Computed values

amorphous SiO2 surface with OH at an areal density of 4.1 nm⁻², O atom (in ClHHfO; bonded to H and Hf) of the adsorbed product of the step (O)2HfCl2* + H2O → (O)2HfCl(OH)* + HCl (earlier: HfCl4 binds at O-H and loses Cl as HCl, then the grafted group loses Cl as HCl to another O-H), coverage = 0.69/nm2; r²SCAN ΔSCF on r²SCAN+rVV10 geometries (remark: its lab check passed, but had no case like this; one small patch, and a learned potential made the glass; the surface is metastable, as it has a lower form; the product may have lower forms); O 1s binding energy (referenced to the vacuum level of the adsorbate-free surface, calibrated to one measured line) 537.92 eV; O 1s relative binding energy (substrate line set to zero) -0.28 eV; initial-state contribution to the O 1s core-level shift relative to the substrate peak -0.36 eV; O 1s final-state shift vs. the substrate line 0.08 eV
amorphous Al2O3 with 7.2 OH per nm², surface O atom (bonded to 3 Al, and to Hf of the adsorbate; 1.8 Å below the adsorbate-free surface's top heavy atom) beside intact adsorbed HfCl4, coverage 0.90 per nm²; PBEsol ΔSCF on r²SCAN+rVV10 geometries (remark: its lab check passed, but had no case like this; one small patch, and a learned potential made the glass; the surface is metastable, as it has a lower form; a bond of the surface opens); O 1s binding energy (referenced to the vacuum level of the adsorbate-free surface, calibrated to one measured line) 536.04 eV; O 1s relative binding energy (substrate line set to zero) 0.00 eV
Ir(111), with a quarter layer of O in fcc hollows (2×2), surface O atom (bonded to 3 Ir, and to Zr of the adsorbate; 0.2 Å above the adsorbate-free surface's top heavy atom) beside intact adsorbed ZrCp(NMe2)3, coverage 0.98 per nm²; PBEsol ΔSCF on r²SCAN+rVV10 geometries (remark: its lab check passed, but had no case like this); oxygen 1s electron binding energy below the Fermi level after calibration against a single experimental peak 530.49 eV
Ru(0001), with a quarter layer of O in hcp hollows (2×2), O atom (bonded to C, and to 2 Ru of the surface) of intact adsorbed butanal, coverage 0.99 per nm²; PBEsol ΔSCF on r²SCAN+rVV10 geometries (remark: its lab check passed, but had no case like this); oxygen 1s electron binding energy below the Fermi level after calibration against a single experimental peak 530.83 eV
bare (100) face of MgO, surface O atom (bonded to H and 5 Mg; donating an H bond to Cl; 0.1 Å above the adsorbate-free surface's top heavy atom) beside reacted HCl (split into Cl (on Mg) and H (on O)), coverage = 0.71/nm2; HSE06 ΔSCF on r²SCAN+rVV10 geometries (remark: its lab check passed, but had no case like this; other products may be lower); O 1s binding energy (referenced to the vacuum level of the adsorbate-free surface, calibrated to one measured line) 535.84 eV; O 1s relative binding energy (substrate line set to zero) 2.14 eV
gaseous tricarbonyl(1,3-cyclohexadiene)ruthenium (Ru(chd)(CO)3), O atom (bonded to C; one of 3 alike), isolated molecule; r²SCAN ΔSCF on r²SCAN+rVV10 geometries (remark: its lab check passed, but lacked some of these elements); binding energy Eb of the oxygen 1s level with respect to the vacuum level on a scale anchored to one measured peak 539.18 eV; O 1s chemical shift referenced to the oxygen atom bonded to 2 H in the free H2O molecule -0.72 eV; initial-state contribution to the O 1s core-level shift relative to O bonded to 2 H in gas-phase H2O 1.88 eV; final-state contribution to the O 1s core-level shift relative to O bonded to 2 H in gas-phase H2O -2.60 eV
clean CoSi2(111) with the surface stacking sequence Si/Co/Si, O atom (bonded to C, and to Si of the surface; accepting an H bond from O) of intact adsorbed hexafluoroacetylacetone (enol), coverage = 0.91/nm2; PBEsol ΔSCF on r²SCAN+rVV10 geometries (remark: its lab check passed, but had no case like this); oxygen 1s electron binding energy below the Fermi level after calibration against a single experimental peak 531.59 eV
hydroxylated wurtzite ZnO(0001), with 5.6 bridging OH per nm², surface O atom (bonded to H and 2 Zn; donating an H bond to O; 0.1 Å above the adsorbate-free surface's top heavy atom) beside intact adsorbed MeOH, coverage 0.92 per nm²; PBEsol ΔSCF on r²SCAN+rVV10 geometries (remark: the slab has an unscreened polarization field; the slab's own field lowers the top's lines by roughly 0.2 eV against the substrate's; a bond of the surface opens); O 1s binding energy (referenced to the vacuum level of the adsorbate-free surface, calibrated to one measured line) 534.03 eV; O 1s relative binding energy (substrate line set to zero) 0.51 eV
gaseous bis(acetylacetonato)palladium (Pd(acac)2), O atom (bonded to C and Pd; one of 4 alike), free molecule; PBEsol ΔSCF on r²SCAN+rVV10 geometries (remark: its lab check passed, but lacked some of these elements); binding energy Eb of the oxygen 1s level with respect to the vacuum level on a scale anchored to one measured peak 537.27 eV; O 1s chemical shift referenced to the oxygen atom bonded to 2 H in the free H2O molecule -2.63 eV
TiN(111), with a full layer of O in the places of the next N, and H on one O in three, O atom (bonded to C and Hf; accepting an H bond from O; one of 4 alike) of intact adsorbed Hf(OMe)4, coverage 1.08 per nm²; PBEsol ΔSCF on r²SCAN+rVV10 geometries (remark: its lab check passed, but had no case like this; an idealized termination; the hole is probably overscreened in this small cell); oxygen 1s electron binding energy below the Fermi level after calibration against a single experimental peak 532.77 eV
HfO2(-111) (monoclinic, hydroxylated, 2.3 terminal OH nm⁻² + 2.3 bridging OH nm⁻²), surface O atom (bonded to 3 Hf, and to Al of the adsorbate; 1.1 Å below the adsorbate-free surface's top heavy atom) beside intact adsorbed AlCl3, coverage = 0.76/nm2; r²SCAN ΔSCF on r²SCAN+rVV10 geometries (remark: its lab check passed, but had no case like this); O 1s binding energy (referenced to the vacuum level of the adsorbate-free surface, calibrated to one measured line) 535.32 eV; O 1s relative binding energy (substrate line set to zero) 0.12 eV; initial-state contribution to the O 1s core-level shift relative to the substrate peak -0.12 eV; O 1s final-state shift vs. the substrate line 0.24 eV
bare NiSi(010), in the setting Pnma, whose b is the shortest axis, O atom (bonded to C and Si, and to Si of the surface) of intact adsorbed SiMe3(OMe), coverage 0.89 per nm²; PBEsol ΔSCF on r²SCAN+rVV10 geometries (remark: its lab check passed, but had no case like this; the thin slab distorts; the surface is metastable, as it has a lower form); oxygen 1s electron binding energy below the Fermi level after calibration against a single experimental peak 533.85 eV
bare (110) face of NiAl, O atom (bonded to Mo, and to Al of the surface; one of 2 alike) of intact adsorbed MoO2Cl2, coverage = 1.08/nm2; RPBE ΔSCF on r²SCAN+rVV10 geometries (remark: its lab check passed, but had no case like this); oxygen 1s electron binding energy below the Fermi level after calibration against a single experimental peak 529.97 eV
H:Si0.5Ge0.5(100)-(2×1) with both atoms of every dimer singly H-terminated, O atom (in C3H7O2; bonded to C, and to Si of the surface) of reacted EtCOOH (turned into C3H7O2 (with H from the slab, on Si)), coverage = 0.82/nm2; PBEsol ΔSCF on r²SCAN+rVV10 geometries (remark: one random arrangement of the alloy; other products may be lower); O 1s binding energy (referenced to the vacuum level of the adsorbate-free surface, calibrated to one measured line) 536.45 eV
Si(100)-p(2×2) (clean, buckled dimers), O atom (in C5O5W; bonded to C; O-C 1.14 Å) of reacted W(CO)6 (split into C5O5W (on Si) and CO (on Si)), coverage = 0.85/nm2; HSE06 ΔSCF on r²SCAN+rVV10 geometries (remark: its lab check passed, but had no case like this; other products may be lower; less sure, as electrons probably drifted into a level that the hole pulls down); O 1s binding energy (referenced to the vacuum level of the adsorbate-free surface, calibrated to one measured line) 538.71 eV
clean rutile TiO2(110); PBEsol ΔSCF on r²SCAN+rVV10 geometries; O 1s core-level binding energy of an interior atom about 4 Å below the surface (relative to vacuum, calibrated against one experimental peak) 536.12 eV
O-enriched TiN(001)/monoclinic ZrO2(010)/TiN(001) heterostructure (O excess of 5.5 nm⁻²), O atom (bonded to 1 Ti at 1.77 Å and 1 Zr at 1.99 Å with an angle of 143°; 3.9 Å from the defect's centre; 1.8 Å into the monoclinic ZrO2(010) from the electrode's outer plane) at Al on Zr's site (3.4 Å into the monoclinic ZrO2(010) from the electrode's outer plane) in a stack; LAK ΔSCF on r²SCAN geometries (remark: atoms' shifts narrowly missed their lab check; one small model of the interface; includes a wider rearrangement of the stack; atoms move off their sites; the oxide's binding energies are probably too high); O 1s CEBE (zero at EF, scale calibrated to one measured line) 529.63 eV
monoclinic HfO2(001) between TaC(001) electrodes, O atom (bonded to 2 Hf at 1.92 to 1.96 Å with an angle of 110°; 2.4 Å into the monoclinic HfO2(001) from the electrode's outer plane) in a stack; PBEsol ΔSCF on r²SCAN geometries (remark: atoms' shifts narrowly missed their lab check; one small model of the interface; the oxide's binding energies are probably too high); O 1s CEBE (zero at EF, scale calibrated to one measured line) 530.68 eV
Mo(110), with half a layer of O in threefold hollows (2×1), surface O atom (bonded to 3 Mo, and to Hf of the adsorbate; 0.1 Å above the adsorbate-free surface's top heavy atom; one of 2 alike) beside intact adsorbed HfBr4, coverage 0.89 per nm²; r²SCAN ΔSCF on r²SCAN+rVV10 geometries (remark: its lab check passed, but had no case like this; partly dissociated, with a bond stretched by over 18%); oxygen 1s electron binding energy below the Fermi level after calibration against a single experimental peak 530.97 eV
amorphous InGaZnO4 with 6.9 OH per nm², surface O atom (bonded to Ga, Zn and In, and to Zn of the adsorbate; 2.1 Å below the adsorbate-free surface's top heavy atom) beside the adsorbed product of the step O-ZnEt* + H2O → O-Zn(OH)* + C2H6 (earlier: ZnEt2 binds at O-H and loses Et as C2H6), coverage 0.86 per nm²; r²SCAN ΔSCF on r²SCAN+rVV10 geometries (remark: its lab check passed, but had no case like this; one small patch, and a learned potential made the glass; the surface is metastable, as it has a lower form; the product may have lower forms); O 1s binding energy (referenced to the vacuum level of the adsorbate-free surface, calibrated to one measured line) 535.03 eV; O 1s relative binding energy (substrate line set to zero) 0.48 eV; initial-state contribution to the O 1s core-level shift relative to the substrate peak 0.29 eV; O 1s final-state shift vs. the substrate line 0.19 eV
hydroxylated monoclinic ZrO2(-111), with 4.5 bridging OH per nm², surface O atom (bonded to Zr, and to Zr of the adsorbate; accepting an H bond from O; 0.3 Å above the adsorbate-free surface's top heavy atom) beside the adsorbed product of the step O-H* + Zr(NEtMe)4 → O-Zr(NEtMe)3* + HNEtMe, coverage 0.75 per nm²; PBEsol ΔSCF on r²SCAN+rVV10 geometries (remark: its lab check passed, but had no case like this; the product may have lower forms); O 1s binding energy (referenced to the vacuum level of the adsorbate-free surface, calibrated to one measured line) 534.51 eV; O 1s relative binding energy (substrate line set to zero) -0.31 eV